AlAuS2 in #13
functional: DFT (PBEsol)
mean electron effective mass: 0.25 electron masses

antimony sulfide bromide in #12, at a pressure of 8 GPa
functional: rVV10
lowest optical phonon at the zone centre (negative if imaginary): 54.37 cm⁻¹